| crystal | space group | case | theory | remark | result |
|---|---|---|---|---|---|
| shorted FeCAP made of (001)-oriented Pca21 Hf0.5Zr0.5O2 and (111)-oriented, tantalum-terminated TaN electrodes | - | ordered alloy, 8 cation layers thick, TaN (NaCl structure) strained to the film's in-plane lattice, single-domain state, abrupt interfaces, polarization zero at cubic fluorite | r²SCAN+rVV10 | this method missed its lab check; an electrode reconstructed; includes any change in the interface's bonding | Δφ_Bn on switching P from pointing toward the electrode to pointing away from it -0.83 eV; effective interfacial screening length -0.058 Å |
| oxygen vacancy in amorphous mixed In–Sc oxide, metal ratio In:Sc = 5:1 | - | site-averaged value | HSE06 hybrid DFT | a learned potential made the glass; not checked against measurements; the RPA puts such levels lower in energy; leaves out sites that trap nothing; at some sites another trap is over 1 eV lower | E_c − ε(2+/0) -0.42 eV; energy of the conduction band minimum relative to the (+2/0) transition level, after any downhill hop at each charge -0.57 eV; +2/0 thermodynamic charge-state transition level below the conduction band minimum, one site for both charges -0.13 eV |
| the reaction CHCHCCCHCHC* → CCHCHCC* + C2H2* on Ir(100) | - | - | harmonic transition-state theory on RPBE//rev-vdW-DF2 | - | log10 of the forward rate coefficient in s⁻¹ at 200 °C -0.9; log10 of the forward rate coefficient in s⁻¹ at 300 °C 1.6; log10 of the forward rate coefficient in s⁻¹ at 400 °C 3.3; log₁₀(k_−1/s⁻¹), reverse step, per site with θ = 1 for each reacting adsorbate, T = 300 °C 0.0 |
| gaseous Sm(C5H4SiMe3)3 (C5H4SiMe3 has SMILES C[Si](C)(C)c1cc[cH-]c1) | - | from the crystal with space group Pbca, 8 formula units per primitive cell | rev-vdW-DF2 | - | permanent electric dipole moment (μ) 0.06 D; average length of the Sm–C bonds 2.743 Å |
| hydroxylated monoclinic ZrO2(001), with 7.5 bridging OH per nm² | - | reaction O-Ti(OiPr)3* + H2O → O-Ti(OH)(OiPr)2* + iPrOH (co-reactant's ligand exchange; following O-H* + Ti(OiPr)4 → O-Ti(OiPr)3* + iPrOH; the grafted Ti is bonded to two O and one OH of the surface), 1.07 nm² cell | HSE06-D3(BJ)//r²SCAN+rVV10 | not checked against measurements | energy change on reactant adsorption (adsorbed minus separated) -0.84 eV; energy of reaction ΔE_r (reactants and products both separated) 0.37 eV; relative energy of the adsorbed product state before desorption (separated reactants = 0) -0.66 eV; volatile by-product desorption energy 1.03 eV |
| α-Al2O3 | - | substitutional tellurium impurity at the oxygen site (TeO), total magnetization (μB): 0 for q = 0, 1 for q = -1 | r2SCAN meta-GGA | one charge is never the lowest (negative U); one charge would lose its carrier to a band; such values missed their lab check | relaxation energy in charge state 0, from the equilibrium geometry of charge state -1 2.63 eV |
| Sb on Bi's site in free-standing monolayer BiOCl | - | - | HSE06 hybrid DFT | such sites, shapes and spins missed their lab check | total magnetic moment (spin only) in charge state 0 0.0 μ_B; nearest-neighbour Sb–O distance in charge state 0 2.14 Å; q_Bader(Sb), charge state 0 2.00 e; total magnetic moment (spin only) in charge state -2 0.0 μ_B; nearest-neighbour Sb–O distance in charge state -2 2.05 Å; q_Bader(Sb), charge state -2 1.99 e |
| hexagonal GaN | - | substitutional scandium impurity at the gallium site neighboring a native nitrogen interstitial (Sc_Ga–N_i), charge +2, spin 1/2, about Cs symmetry, nucleus: Ga with 3 N at 1.87 Å, 2.56 Å from the atom with the most spin | PBEsol on HSE06 geometries | - | ⁶⁹Ga quadrupole coupling constant 104 MHz; net unpaired spin inside the atomic Voronoi polyhedron 0.000 electrons |
| the aqueous conversion of [Ce(C2O4)3(H2O)2]³⁻ (distorted dodecahedral, doublet, ligand bound by 6 carboxyl O) to [Ce(C2O4)3(H2O)]³⁻ (capped octahedral, doublet, ligand bound by 6 carboxyl O) | - | balanced by liquid water; ligand, in any protonation state: oxalate | PBE0-D3(BJ)/SMD//B3LYP-D4 with no outer waters | not checked against measurements | ΔG° at 25 °C 1.9 kJ/mol |
| C interstitial near the SiO2/4H-SiC(1-100) interface | - | in amorphous SiO2, 1.0 Å from interface 2, coordinated by 1 C and 3 Si in charge state +2 and by 1 C and 2 Si in charge state -2 | HISS | one site in one model; one charge is only metastable; includes a wider rearrangement of the stack; the defect moves or rebonds away from this site; not converged with the cell's size; the same calculation in HSE06 missed its lab check | thermodynamic transition level ε(0/-1) relative to the 4H-SiC valence band maximum 4.40 eV |
| indium gallium oxide (amorphous, 1 In per 1 Ga) | - | In atom (neighbours O at 2.01, 2.06, 2.09, 2.27 and 2.54 Å; nearest metal Ga at 3.30 Å; 3.92 Å from the defect) at an O vacancy with one H 3.2 Å away (charge 0; as H on metal; the missing O was bonded to 1 In and 2 Ga; the metals nearest to the vacant site are In at 1.6 Å, Ga at 2.0 Å, Ga at 2.7 Å, Ga at 3.5 Å and In at 3.7 Å) | r2SCAN meta-GGA | a learned potential made the glass; this form is never the stable one in HSE06 | s-orbital spin population in the atom's PAW sphere 0.002 electrons; p-orbital spin population in the atom's PAW sphere 0.001 electrons; atomic d spin population ρ_d within the PAW radius 0.001 electrons |
| TiN(100) surface without adsorbates | - | one impact of a neutral 5 eV Cl atom, incident along the normal, aimed at a point 0.1 Å from the highest Ti atom, on a line that passes 0.10 Å from Ti 0.2 Å below the top and 0.10 Å from N 2.2 Å below the top, slab at 0 K, at the moment of the greatest force on the projectile | PBEsol on r²SCAN geometries | not checked against measurements; one trajectory, not a mean | potential energy U, with U = 0 for the slab at rest and the projectile infinitely far away 2.79 eV |
| a-In–Ga–Zn–O with cation ratio In:Ga:Zn = 10:1:1 | - | O atom (neighbours In at 2.08 Å (which has 3 O), In at 2.12 Å (5 O), In at 2.26 Å (5 O), In at 2.52 Å (6 O); 2.87 Å from the defect) at an O vacancy (charge 0; the missing O was bonded to 4 In; nearest metals In at 1.4 Å, In at 2.1 Å, In at 2.2 Å, In at 2.5 Å and In at 3.8 Å) | r2SCAN meta-GGA | not checked against measurements; a learned potential made the glass; it may ionize in a larger cell; with the core hole its sign may differ | initial-state chemical shift of the O 1s binding energy from its mean in the defect-free film -0.16 eV; O 1s binding energy shift in the initial-state approximation, relative to the same atom without the defect -0.41 eV |
| interstitial O near the interface of amorphous HfO2 on amorphous In2O3 | - | 1.1 Å into the amorphous In2O3 from interface 2, bonded to 2 In + 1 O at charge +2, bonded to 1 Hf + 3 In at charge -2 | HISS | one site in one model; one charge is only metastable; the glass itself may hold the carrier; includes a wider rearrangement of the stack; the defect moves or rebonds away from this site; not converged with the cell's size; its depth differs with its charge; the same calculation in HSE06 missed its lab check | thermodynamic transition level ε(+2/+1) relative to the valence band maximum of amorphous In2O3 3.01 eV |
| C | Fd-3m | aluminum replacing carbon at the Shockley partial of 30° character, Burgers vector 1/6⟨112⟩, line along ⟨110⟩, glide plane (111), core structure: glide set, with its core atoms paired along the line, one defect per 10.1 Å of line | dielectric-dependent r²SCAN hybrid on r²SCAN geometries | the same calculation in r2SCAN missed its lab check in Si | defect–dislocation interaction energy at defect charge q = -1, with attraction counted as positive 2.41 eV |
| zinc-blende InP | F-43m | Be on In's site next to P on In's site, in its lowest form at each charge | DD-r²SCAN | - | relaxation volume for q = +1, E_F at the VBM -38.0 Å³; relaxation volume (charge state +1, electron reservoir at the CBM) -24.0 Å³; minimum dE_f/dε over defect orientations for biaxial tensile strain in the (001) plane, q = +1, E_F at the VBM 152 meV/%; upper bound over defect orientations of the formation energy change per unit tensile biaxial strain in the (001) plane, charge +1, Fermi level at VBM 157 meV/%; rate of change of the formation energy with uniaxial-stress tensile strain along [110], q = +1, Fermi energy at the valence band edge, lowest value over orientations 70 meV/%; max ∂E_form/∂ε for [110] uniaxial stress, tension positive, maximum taken over orientations, charge state q = +1, ε_F = VBM 83 meV/% |